First-principles data

We ran r2SCAN on r2SCAN+rVV10 geometries on a surface Zn atom (bonded to 3 O, and to O of the adsorbate; 2.7 Å below the adsorbate-free surface's top heavy atom) beside intact adsorbed H2O2 on bare amorphous InGaZnO4 substrate (surface concentration Γ = 0.86 nm⁻²) (remark: one small patch, and a learned potential made the glass; at best metastable, as a reacted form is lower) and found that its Bader charge of Zn (ground state) is 1.33 e and its Bader charge of Zn (with the core hole, counting its charge) is 1.92 e.

When an Ag–vacancy defect pair (Ag_Zn–Vac_O) in wurtzite OZn (q = +1) is calculated with r2SCAN, the Bader charge of Zn (mean over 2 atoms 2.6 Å from the defect's centre) is 1.18 e, the Bader charge of Zn (one atom 2.7 Å from the defect's centre) is 1.19 e, the Bader charge of O (mean over 3 atoms 2.7 Å from the defect's centre) is -1.23 e, the Bader charge of Zn (one atom 3.1 Å from the defect's centre) is 1.27 e, the Bader charge of O (one atom 3.1 Å from the defect's centre) is -1.25 e and the Bader charge of O (mean over 3 atoms 3.3 Å from the defect's centre) is -1.25 e.